Computed values

Ba2FeLuO6 (space group No. 225); HSE06 (remark: not the ground state; doubtful: two programs disagree under PBEsol); computed energy gap: 1.83 eV
Al2Cd2S2Se3 (space group No. 164), in the unit cell of Mg2Al2S2Se3; HSE06+D3 (remark: without LO-TO splitting); highest optical phonon frequency at Γ: 592 cm^-1